With MACE-MPA-0 (machine-learned potential), we obtain for Cu5Ge (R32) a ΔHf of 0.0 eV atom⁻¹.

Calculations on InGaAlAs3 (P3m1) with PBEsol yield a ΔHf of -0.3 eV atom⁻¹.

Calculations on Zn4PbTe5 (R-3m) with PBEsol yield a ΔHf of -0.2 eV atom⁻¹.

With mBEEF, we obtain for Ni5RuSi6 (Pmm2) a ΔHf of -0.4 eV atom⁻¹.

With rMS-RPBEl, we obtain for InAlW2S8 (C2/m) (ordering with C2/m symmetry, 0% of pairs unlike) (remark: doubtful: it includes the strain energy of another functional's geometry) a ΔHf of -0.4 eV atom⁻¹.

With HSE06, we obtain for Zn3GeS2Se2 (Cmmm) (remark: doubtful: it includes the strain energy of another functional's geometry) a ΔHf of -0.4 eV atom⁻¹.

With HSE06, we obtain for TiPt (P4/mmm) (remark: doubtful: it includes the strain energy of another functional's geometry) a ΔHf of -1.0 eV atom⁻¹.

Calculations on WTiZrTe6 (P-31c) with PET-MAD-S 1.6 (machine-learned potential) (remark: doubtful: it includes the strain energy of another functional's geometry) yield a ΔHf of -0.6 eV atom⁻¹.

Calculations on InZr4Lu (Cmmm) with PET-MAD-S 1.6 (machine-learned potential) yield a ΔHf of -0.2 eV atom⁻¹.

With AM05, we obtain for Sn3Hg5 (P4/mmm) (remark: doubtful: it includes the strain energy of another functional's geometry) a ΔHf of 0.0 eV atom⁻¹.

Calculations on AuCu2GaS4 (Ama2) with r2SCAN yield a ΔHf of -0.4 eV atom⁻¹.

With WC, we obtain for Zn2PdMg4 (R-3m) (remark: doubtful: it includes the strain energy of another functional's geometry) a ΔHf of -0.2 eV atom⁻¹.